{"formula": "cubic ZrNi₄Sn", "sg": "F4̄3m", "xc": "MS-B86bl", "mean atomic volume [Å^3/atom]": 13.5}